DFT results

compound & space group & case & functional & remark & ionization energy [eV] \\
\hline
ilmenite-type potassium metaantimonate(11-20) surface & - & 5.5 Å slab & PBE & - & 6.09 \\
germanium selenide & - & 2D sheet & r2SCAN & - & 4.67 \\
Ga$_{2}$AlP$_{3}$(11-20) surface & P3m1, trigonal & 5.8 Å slab & PBE & - & 5.53 \\
wurtzite SnC & P63mc & (11-20) surface, 7.1 Å film, hydrogen-capped & LDA & - & 4.92 \\
ScAlO3 & R3c & (11-20) surface, 7.7 Å film & PBE & - & 6.56 \\
ordered Mg$_{0.75}$Zn$_{0.25}$O & - & film, in (100) orientation,, approx. thickness 8 Å, Cd instead of the outermost Mg & PBE & - & 4.56 \\
1T-HfS2 & P-3m1 & sheet, 1 layer & rev-vdW-DF2 & - & 6.57 \\
ordered GaTe$_{0.25}$Se$_{0.25}$S$_{0.5}$ & Cm, monoclinic & 2D sheet, 1-layer slab & LDA & doubtful & 5.76 \\
Ga$_{2}$AlAs$_{3}$(11-20) surface & P3m1, trigonal & 10.1 Å slab & PBEsol & - & 5.09 \\
4H-germanium(0001) surface & P6$_{3}$/mmc, hexagonal & H-terminated 13.4 Å slab & PBE & - & 4.40 \\
MoSSe & P-3m1 & sheet, 2 layers & r²SCAN+D3(BJ) & doubtful & 6.03 \\
Ga3AlAs4 & Cm & (010) surface, 10.2 Å film & HSE06@PBE & - & 5.55 \\